Computed values

NaCaMnBr<sub>6</sub> [P312] by r²SCAN+U+rVV10 => Bader volume averaged over Na sites 9.9 Å^3, Bader volume averaged over Ca sites 13.4 Å^3, Bader volume averaged over Mn sites 11.0 Å^3, Bader volume averaged over Br sites 38.3 Å^3
MnNi<sub>2</sub>PtN [P4/mmm] by r²SCAN => closest Ni–N contact distance 1.90 Å, closest Mn–N contact distance 1.96 Å, closest Mn–Pt contact distance 2.68 Å
PtCrGeO<sub>6</sub> [P4<sub>2</sub>nm] by r²SCAN => m<sub>e</sub>* 4.20 mₑ
Na<sub>2</sub>Mg<sub>3</sub>Cl<sub>8</sub> [R-3m] by r²SCAN + SOC => VB spin splitting 0.00 meV, valence-band spin-splitting constant 0.00 eV Å, conduction-band spin splitting 0.00 meV, conduction band spin splitting parameter α<sub>c</sub> 0.00 eV Å